DFT results

LiLuCl4 [I41/a], +2.4% biaxial strain in the (100) plane, other dimensions held by DFT-PBEsol -> effective mass of electrons 1.72 m_e
Li1 N1 O3 [#167], uniaxial strain ∥ [1-100]: +1.5% by SCAN -> effective mass of electrons 4.11 m_e
2H delafossite AgAlO2, [0001]–[11-20] shear strain: +4.5% by DFT-r2SCAN -> effective mass of electrons 0.52 m_e
Ag6 Bi1 P1 S6 [#146] by PBEsol+D3(BJ) -> effective mass of electrons 0.47 m_e